First-principles data

Q: What does TPSS give for tetragonal NaLaTi₂O₆ [P4/mmm, no. 123] (remark: doubtful: it includes the strain energy of another functional's geometry)?
A: The formation energy is -3.10 eV per atom.

Q: What does RPBE give for rhombohedral HgB₂TiO₆ [R-3, no. 148] (remark: doubtful: it includes the strain energy of another functional's geometry)?
A: The formation energy is -1.97 eV per atom.

Q: What does GGA-PBE give for rhombohedral La₂Cr₂Fe₁₅ [R-3m, no. 166]?
A: The formation energy is 0.09 eV per atom.

Q: What does rev-vdW-DF2 give for hexagonal SbB₃N₄ [P-6m2, no. 187]?
A: The formation energy is 1.07 eV per atom.

Q: What does LDA give for trigonal K₄SbTaO₆ [P3, no. 143] (remark: doubtful: it includes the strain energy of another functional's geometry)?
A: The formation energy is -2.15 eV per atom.

Task: estimate the GGA-PBEsol result for orthorhombic HfZrO₄ [Cmmm, no. 65].
Answer: formation energy -3.52 eV per atom

Q: What does r²SCAN give for orthorhombic GaPO₄ [Pnma, no. 62]?
A: The formation energy is -2.33 eV per atom.
In experiments on GaPO4 (trigonal, P3121), the formation enthalpy is -1413 kJ/mol.

Task: estimate the GGA-PBEsol result for monoclinic La₂Cu₂ZnSn [Pc, no. 7].
Answer: formation energy -0.37 eV per atom